Computed values

[PBEsol on HSE06 geometries] hexagonal germanium dioxide, nearest-neighbor Al_Ge–Si_Ge pair, charge 0, spin 1/2, about C1 symmetry, nucleus: Ge with 4 O at 1.72 to 1.75 Å, 3.96 Å from the atom with the most spin (remark: HSE06, which gave the structure, may spread the hole too far; the isotropic part lacks core polarization): ⁷³Ge Fermi contact hyperfine interaction = 5.63 MHz, ⁷³Ge dipolar hyperfine constant T (A∥ = a_iso + 2T) = -0.05 MHz
[HSE] diamond-cubic germanium [Fd-3m, cubic], vanadium interstitial, at the measured lattice, charge +1, spin 2, about Td symmetry, nucleus: Ge with 4 Ge at 2.43 to 2.45 Å, 5.01 Å from the atom with the most spin, mean of 4 alike (remark: a mean over unlike nuclei or directions; the isotropic part lacks core polarization): ⁷³Ge Fermi contact hyperfine interaction = -3.67 MHz, ⁷³Ge dipolar hyperfine constant T (A∥ = a_iso + 2T) = 0.00 MHz
[DD-PBE0 on HSE06 geometries] zincblende Si0.5Ge0.5, Ag_Si, an ordered alloy, charge +1, spin 1, about Cs symmetry, nucleus: Ge with 3 Si at 2.37 to 2.40 Å and 1 Ag at 2.53 Å, 4.16 Å from the atom with the most spin, mean of 2 alike (remark: the isotropic part lacks core polarization): ⁷³Ge Fermi contact hyperfine interaction = -14.4 MHz, ⁷³Ge dipolar hyperfine constant T (A∥ = a_iso + 2T) = -5.77 MHz